We ran DFT-r2SCAN on the phosphorus-containing Σ = 5 (001) twist boundary in face-centred cubic Ir (Ir-site substitution, solute areal density 2.71 nm⁻²) (remark: the solute changed the boundary's structure) and found that its minimum P-Ir internuclear distance is 2.22 Å, its Bader charge of the P solute is 0.31 e and its change in grain boundary normal expansion with respect to the clean boundary is -0.04 Å.